First-principles data

formula & space group & system & functional & remark & result \\
\hline
IrSnSe4 (iridium tin selenide) & No. 12 & +0.8% biaxial strain parallel to (100) & HSE06+D3(BJ) & - & average volume per atom 21.9 Å³/atom \\
CuGaGe (copper gallium germanide) & No. 129 & - & optB86b-vdW & - & average DOS within approximately ±0.2 eV of the Fermi level 0.374 states/eV per atom \\
LiBa2RuO6 (lithium barium ruthenium oxide) & No. 225 & - & SOGGA & - & VRH Poisson's ratio 0.277; longitudinal wave velocity of the polycrystalline aggregate 5.178 km s⁻¹; transverse sound velocity vt of the polycrystalline aggregate 2.877 km s⁻¹; Debye temperature from elastic constants 410.3 K \\
Y2S3 & P-3m1 & - & LDA & - & lowest zone-center optical phonon frequency (negative if imaginary) 95.43 cm^-1 \\
Rh-Cd-Pb compound Rh2CdPb3 & No. 69 & - & HSE06 & - & ΔEf -0.05 eV/atom \\
Zr-Ni-Sn compound ZrNi4Sn & No. 216 & - & PBEsol+DMFT & - & largest screened d-shell local moment in the paramagnetic phase 0.111 μ_B; maximum instantaneous local moment of a d shell 1.021 μ_B; effective mass enhancement 1.440 \\
MgAl2Se4 (magnesium aluminum selenide) & No. 121 & +3% biaxial strain parallel to (001) & r2SCAN & - & out-of-plane strain ε⊥ for the (001) orientation -2.923 % \\
PdGaSn & F-43m & - & PBEsol & - & single-crystal elastic constant C44 26.54 GPa; VRH Poisson's ratio 0.388; longitudinal wave velocity of the polycrystalline aggregate 3.952 km s⁻¹; transverse sound velocity vt of the polycrystalline aggregate 1.693 km s⁻¹; Debye temperature from elastic constants 211.0 K \\
Hf-Al compound Hf4Al & No. 87 & - & HISS & - & single-crystal elastic constant C33 155.9 GPa; single-crystal elastic constant C44 95.97 GPa; VRH Poisson's ratio 0.279; longitudinal wave velocity of the polycrystalline aggregate 3.993 km s⁻¹; transverse sound velocity vt of the polycrystalline aggregate 2.210 km s⁻¹; Debye temperature from elastic constants 264.4 K \\
AsGa3InP3 & No. 160 & - & GFN1-xTB (tight binding) & without LO-TO splitting & top zone-centre optical mode 345 cm^-1 \\
BrF5 & No. 36 & - & GW (G₀W₀@r2SCAN) & - & calculated Eg (direct) 7.657 eV \\
Cu2NiO2Se2Sr2 & No. 139 & - & r2SCAN+rVV10 & - & net magnetization 0.12 μB per atom \\
Zr-Nb-Al compound ZrNb2Al2 & No. 127 & - & HSE06 & - & lowest zone-center optical phonon frequency (negative if imaginary) 118.6 cm^-1 \\
CuGeP2 & No. 122 & - & LDA & without LO-TO splitting & top zone-centre optical mode 367 cm^-1 \\
Br6Cs2FrI3 & No. 12 & - & r2SCAN & without LO-TO splitting & top zone-centre optical mode 172 cm^-1 \\
Ba3BeN2O & No. 123 & - & r2SCANh & - & calculated Eg (direct) 1.446 eV \\
K2SnH6 (potassium tin hydride) & No. 164 & - & MACE-MPA-0 (machine-learned potential) & - & ΔEf -0.04 eV/atom \\
Pt-Au compound Pt5Au & No. 123 & at 15 GPa & TM & - & average DOS within approximately ±0.2 eV of the Fermi level 1.373 states/eV per atom \\
AsBiLa3Sb & No. 15 & at 2 GPa & GAM & - & average DOS within approximately ±0.4 eV of the Fermi level 0.336 states/eV per atom \\
Au2In2Sb & P-3m1 & -1.5% uniaxial strain along [11-20] & PBEsol & - & average DOS within approximately ±0.2 eV of the Fermi level 0.395 states/eV per atom \\
ordered Ta0.5Nb0.5Sb & No. 25 & - & HSE06 & - & lowest zone-center optical phonon frequency (negative if imaginary) 54.08 cm^-1 \\
MgHgZn2O4 (magnesium mercury zinc oxide) & No. 156 & - & MACE-MPA-0+D3(BJ) (machine-learned potential) & - & ΔEf -1.55 eV/atom \\
AsCu4P3Ra2 & No. 38 & - & LDA & - & average volume per atom 19.2 Å³/atom \\
K3Ag3Sb2 (potassium silver antimonide) & No. 166 & - & HSE06 & doubtful & mh* (harmonic average over directions) 0.738 m_0 \\